* gaseous Si(NH2)(NMe2)3, name: aminotris(dimethylamino)silane: binary-encounter-Bethe (BEB) theory on Hartree-Fock orbitals with an ωB97M-V threshold (remark: not checked against measurements) total cross section for ionization by electron impact at 50 eV 26.5 Å², total cross section for ionization by electron impact at 70 eV 28.4 Å², total cross section for ionization by electron impact at 100 eV 27.8 Å², total cross section for ionization by electron impact at 200 eV 22.2 Å², total cross section for ionization by electron impact at 500 eV 13.1 Å², total cross section for ionization by electron impact at 1000 eV 7.92 Å²
* clean (0001) facet of Ru, reaction MoCl5 → MoCl5* (between the inhibitors) at a full inhibitor layer of ethanol (bound by EtOH → C2H5O* + ½ H2; 5.7 per nm²), 1.57 nm² cell, gas at 10 Pa: transition-state theory on r2SCAN+rVV10 (remark: not checked against measurements; from a constrained structure, not a true saddle; the inhibitors move aside, over an unknown barrier; the top may be a constrained point on the way into the layer; with estimated vibrations) log10 of the reverse rate constant in s⁻¹ at 400 °C 1.3, log10 of the reaction probability at 400 °C 0.0
* gaseous OBr2, name: oxygen dibromide: CCSD(T)//ωB97X-D3(BJ) (remark: not checked against measurements) VIE 10.22 eV, electron affinity (vertical) 1.43 eV, AEA 2.38 eV, vertical detachment energy of the anion 3.45 eV
* [Fe(NH$_2$OH)$_2$(H$_2$O)$_4$]²⁺(aq), octahedral, quintet, ligand bound by 2 O on N, protonated at amine N ×2; ligand, in any protonation state: hydroxylamine: ωB97M-V/SMD//B3LYP-D4 with 12 explicit outer waters summed IAO partial charge of the outer waters 0.35 e
* Al$_2$O$_3$ on the In-terminated InP(001) surface, Al atom (bonded to 4 O at 1.75 to 1.82 Å; 6.2 Å into the amorphous Al2O3 from the interface) in a stack: PBEsol ΔSCF on HSE06 geometries (remark: atoms' shifts narrowly missed their lab check; one small model of the interface; the frozen core made Al's shifts 12% off in test molecules) core-level shift (CLS) of Al 2p from its mean binding energy at interior sites of the amorphous Al$_2$O$_3$ 0.18 eV, Al 2p binding-energy shift in the initial-state approximation, referenced to the mean line inside the amorphous Al$_2$O$_3$ layer 0.10 eV, final-state contribution to the Al 2p core-level shift relative to the mean line inside the amorphous Al$_2$O$_3$ 0.08 eV
* vitreous Si$_2$N$_2$O, reaction Si-N + H2 → Si-H + H-N of one molecule with one Si-N bond, at one 1.77 Å bond picked for a low transition state, with the attacked Si bonded to 4 N, and the leaving N to 3 Si at angles of 120° and 132° to the bond: r2SCAN on r2SCAN+rVV10 geometries (remark: barely checked against measurements; a learned potential made the glass; other bonds change too; probably about 0.2 eV too low, to judge by coupled cluster on molecules; the highest of 2 saddles) E(TS) − E(free molecule) − E(empty glass) 1.34 eV, ΔE‡ relative to the molecule's lowest minimum beside the bond 0.68 eV
* the gas-phase reaction MoOF4 + Si(NH2)(OSiH3)3 → Mo(NHSi(OSiH3)3)(OH)F4, second reactant: a molecular model of an amino group on oxide; surface modeled: silicon oxynitride: r2SCAN-D4//ωB97X-D3(BJ) (remark: not checked against measurements) 298 K reaction enthalpy 30.9 kJ/mol
* isolated neutral Be–Pt atom pair, lowest electronic state found, spin-unrestricted: scalar-relativistic r2SCAN 2M_S at R = 1.6 Å 0.00